Task: estimate the r2SCAN+U result for sodalite-type Al6Ca4O13.
Answer: theoretical smallest direct gap 4.53 eV

Task: estimate the DFT-HSE06 result for Ag3P7Sn (P2_1/m).
Answer: theoretical smallest direct gap 1.22 eV

Q: What does DFT-HSE06 give for MgO (Fm-3m)?
A: The theoretical smallest direct gap is 6.54 eV.
As measured, MgO (Fm-3m) has a band gap of 8.0 eV (rock-salt, approximate value).

Task: estimate the DFT-HSE06 result for As3Mg2PSi2 (C2).
Answer: theoretical smallest direct gap 1.84 eV, bandgap calculated with spin–orbit coupling (SOC) 1.80 eV, density ρ 3.29 g cm⁻³ and E_hull (compound itself excluded from the hull) 3 meV atom⁻¹

Q: What does r2SCANh give for CaLaMgTaO6 (Pc)?
A: The theoretical smallest direct gap is 5.69 eV, the bandgap calculated with spin–orbit coupling (SOC) is 5.62 eV, the density ρ is 6.50 g cm⁻³ and the E_hull (compound itself excluded from the hull) is -23 meV atom⁻¹.

Q: What does DFT-HSE06 give for monazite-type AsLaO4 (P2_1/c)?
A: The theoretical smallest direct gap is 6.51 eV, the bandgap calculated with spin–orbit coupling (SOC) is 6.41 eV, the density ρ is 5.53 g cm⁻³ and the E_hull (compound itself excluded from the hull) is -168 meV atom⁻¹.

Task: estimate the DFT-r2SCAN result for PSbSr2Zn (Cmc2_1).
Answer: theoretical smallest direct gap 1.13 eV

Task: estimate the DFT-HSE06 result for AgK2S4Ta (Fddd).
Answer: theoretical smallest direct gap 3.41 eV

Task: estimate the PBE0 result for orthorhombic CaTiO3 (Pnma).
Answer: theoretical smallest direct gap 4.68 eV, density ρ 4.08 g cm⁻³ and E_hull (compound itself excluded from the hull) -18 meV atom⁻¹
As measured, it has a smallest direct gap of 3.5 eV (orthorhombic perovskite, Gamma-Gamma, approximate) and a density of 4 g/cm³ (perovskite, specific gravity).

Task: estimate the DFT-HSE06 result for InS3Si (P-31m).
Answer: theoretical smallest direct gap 2.86 eV

Q: What does DFT-HSE06 give for BaMgP2Sr (Cmc2_1)?
A: The theoretical smallest direct gap is 2.01 eV.

Task: estimate the DFT-HSE06 result for Be2CdSe3 (Cmc2_1).
Answer: theoretical smallest direct gap 3.44 eV

Task: estimate the DFT-HSE06 result for O7SeTe2 (Pmn2_1).
Answer: theoretical smallest direct gap 4.62 eV and bandgap calculated with spin–orbit coupling (SOC) 4.42 eV

Q: What does DFT-HSE06 give for Cu2HgSiS4 (Pmn21)?
A: The theoretical smallest direct gap is 1.64 eV and the bandgap calculated with spin–orbit coupling (SOC) is 1.64 eV.

Task: estimate the DFT-HSE06 result for AsBi3Te6 (R3m).
Answer: theoretical smallest direct gap 0.80 eV

Q: What does r2SCAN+U give for NiAlTeO6 (Pc)?
A: The theoretical smallest direct gap is 0.58 eV and the bandgap calculated with spin–orbit coupling (SOC) is 0.28 eV.

Q: What does DFT-HSE06 give for Ca3Se4Sn (R-3m)?
A: The theoretical smallest direct gap is 2.07 eV.

Q: What does r2SCAN+U give for TlCrO3 (Pnma)?
A: The theoretical smallest direct gap is 0.73 eV.

Task: estimate the r2SCAN+U result for MnCrTi(PO4)3 (R3c).
Answer: theoretical smallest direct gap 2.47 eV

Q: What does DFT-r2SCAN give for AlKTe2 (I4/mcm)?
A: The theoretical smallest direct gap is 2.22 eV.

Q: What does DFT-HSE06 give for O2Po (Fm-3m)?
A: The theoretical smallest direct gap is 4.19 eV.

Q: What does DFT-HSE06 give for N3PSn (P2_1)?
A: The theoretical smallest direct gap is 4.25 eV.

Q: What does DFT-HSE06 give for hexagonal BMg3N3?
A: The theoretical smallest direct gap is 2.59 eV, the density ρ is 2.41 g cm⁻³ and the E_hull (compound itself excluded from the hull) is 38 meV atom⁻¹.
Experiment gives it a density of 2.4 g/cm³ (hexagonal, Mg3BN3(I), low-pressure phase, calculated from lattice parameters).

Task: estimate the r2SCAN+U result for CrF5Mn (C2/c).
Answer: theoretical smallest direct gap 2.44 eV